Simulation summary

formula; symmetry; system; method; remark; result
Na2Nb2Se3S; P3m1; -; hybrid DFT (HSE06); -; "calculated direct band gap 1.247 eV; harmonic average of the effective mass of holes over crystal directions 0.644 m0"
MgScAu2Si2; P-6m2; (11-20) surface, 8.4 Å film; TM; doubtful: it includes the strain energy of another functional's geometry; surface energy σ 1.57 J/m2
Pd-Ag compound Pd₇Ag; Fm3̄m, cubic; neutral Ag antisite on the Pd site (AgPd) (next to 12 Pd), silver-rich, 32 atoms/cell; DFT (r2SCAN); doubtful; ΔEf -0.07 eV
Ba₂ZrFeO₆ (barium zirconium iron oxide); Fm3̄m, cubic; Ba-site Sr (SrBa), sublattice concentration 1/6; DFT-PBEsol; -; energy of substitution -0.09 eV